Calculated properties

Task: estimate the r²SCAN result for CoIr2Ru2(11-20) surface (R3m) (9.3 Å thick film) (remark: doubtful).
Answer: WF 4.7 eV

Q: What does GGA-PBEsol give for Pt2ScY (Fm-3m)?
A: The E_f is -1.1 eV per atom.

Q: What does rVV10 give for a tin-for-tellurium substitution (Sn(Te)) (next to 1 Ti and 2 Zr) in Te4TiZr (P2/m) (1 of 16 replaced)?
A: The average DOS within approximately ±0.4 eV of the Fermi level is 0.604 states/eV per atom.

Task: estimate the r²SCAN result for Au5Ta(100) surface (C2/m) (11.9 Å thick film).
Answer: average DOS within approximately ±0.2 eV of the Fermi level 0.385 states/eV per atom

Q: What does DFT-LDA give for the (11-20) surface of KScSe2 (P-3m1) (13.7 Å film) (remark: doubtful: it includes the strain energy of another functional's geometry)?
A: The γ_surf is 0.6 J m-2.

Task: estimate the r²SCAN result for a free-standing 2D crystal of NbOBr2 (niobium oxide dibromide) (P-1) (2-layer).
Answer: electron band mass 0.63 m0

Q: What does r²SCAN give for a gallium-for-nickel substitution (Ga(Ni)) (site 2 of 5) in Co2Fe4Ni9Pt (Pmmm) (5.56% Ga substitution)?
A: The average DOS within approximately ±0.4 eV of the Fermi level is 0.547 states/eV per atom, the spin polarization P close to the Fermi level is -47.56 %, the total magnetic moment per cell is 44.27 Bohr magnetons and the highest spin moment of any atom is 3.231 Bohr magnetons.

Task: estimate the LAK result for a neutral vacancy on the arsenic sublattice (V(As)) in AsPt5Tl (P4/mmm) (28-atom simulation cell, with respect to the elemental phases) (remark: doubtful: it includes the strain energy of another functional's geometry).
Answer: E_f 2.1 eV

Q: What does r2SCAN+rVV10 give for SrPb2O2Br2 (P-1)?
A: The mass density is 6.477 g/cm^3, the mean NN distance is 2.506 Å and the average distance from Br to its 2 nearest neighbors is 3.021 Å.

Task: estimate the r²SCAN result for SrAs3 (strontium triarsenide) (C2/m).
Answer: average distance from As to its 2 nearest neighbors 2.458 Å

Q: What does PET-OMAD-S (machine-learned potential) give for Zr substituting for Y in YFe2Ga2C (P4/mmm) (1 in 4)?
A: The substitution energy is 0.5 eV.

Q: What does r²SCAN give for InPdPt(010) surface (C2/m) (8.2 Å thick film)?
A: The γ_surf is 1.4 J m-2.

Q: What does r²SCAN give for a (10-10)-oriented slab of GaLaNi2 (~11 Å thick, indexed on the ordered crystal's axes, outermost La replaced by Ce)?
A: The average DOS within approximately ±0.2 eV of the Fermi level is 0.812 states/eV per atom, the spin polarization P close to the Fermi level is 23.19 % and the highest spin moment of any atom is 0.613 Bohr magnetons.

Q: What does BEEF-vdW give for Ba3MoO6(010) surface (C2/m) (9.1 Å thick film) (remark: doubtful: it includes the strain energy of another functional's geometry)?
A: The γ_surf is 0.8 J m-2.

Q: What does PET-OMat-S (machine-learned potential) give for a neutral vacancy on the mercury sublattice (V(Hg)) in CdGeHgSe4 (I-4) (35-atom simulation cell, with respect to the elemental phases)?
A: The E_f is 2.0 eV.

In the lab, undoped CdP2 (phase not stated) shows a band gap of 2.02 eV.
Q: What does MGGAC give for In substituting for Cd in CdP2 (Pna21) (1 in 8)?
A: The calculated maximum bandgap in the neighbourhood of the Fermi energy is 1.825 eV and the calculated E_gap (HOMO-LUMO) is 0.000 eV.

Measurements on CoO (Fm-3m) find an ordered moment of 3.8 μB (for Co, bulk).
Task: estimate the GGA-PBEsol result for CoO (cobalt monoxide) (P6_3mc) (remark: not the ground state).
Answer: highest spin moment of any atom 1.019 Bohr magnetons

Q: What does r2SCAN+D3(BJ) give for a sheet of InBr3 (C2/m) (3 layers)?
A: The cleaving energy is 0.2 J m-2.

Q: What does r²SCAN give for Ge2Zn2Zr (Cmcm)?
A: The E_f is -0.4 eV per atom.

Task: estimate the HISS result for Sr2Ir2Sn (C2/c).
Answer: average DOS within approximately ±0.2 eV of the Fermi level 0.102 states/eV per atom

Task: estimate the PET-MAD-S 1.6 (machine-learned potential) result for a neutral titanium-on-platinum antisite defect (Ti(Pt)) in PtSi2Ti2 (P4/mbm) (30-atom simulation cell, with respect to the elemental phases).
Answer: E_f 1.4 eV

Q: What does r²SCAN give for Cu3Pt(100) surface (I4/mmm) (9.3 Å thick film)?
A: The mean NN distance is 2.554 Å, the z_max − z_min of the slab's atomic positions is 7.398 Å and the shortest interatomic distance d_min is 2.531 Å.

Task: estimate the r2SCAN+rVV10 result for a nickel-for-germanium substitution (Ni(Ge)) in β-germanium(IV) nitride (16.7% Ni substitution) (remark: doubtful: the moment doesn't fit the electron count, so bands are partly filled on this k-mesh).
Answer: total magnetic moment per cell 2.752 Bohr magnetons and highest spin moment of any atom 1.451 Bohr magnetons

Task: estimate the r2SCAN+SOC result for CuScY(101) surface (P4/nmm) (11.1 Å thick film).
Answer: calculated band-gap energy 0.0 eV